{"compound": "rock-salt InN(001)", "space_group": "Fm3̄m", "system": "7.1 Å thin film", "method": "PBE+SOC", "density of states within about 0.2 eV of the Fermi level [states/eV per atom]": 0.152}
{"compound": "willemite-II Si₃N₄", "method": "GGA-PBE", "lattice constant a [Å]": 6.492, "density [g/cm³]": 3.406, "mean distance to the nearest neighbour [Å]": 1.757, "mean distance from Si to its 4 nearest neighbours [Å]": 1.757, "measured": "Si3N4 (phase not stated): density = 3.184 g/cm³"}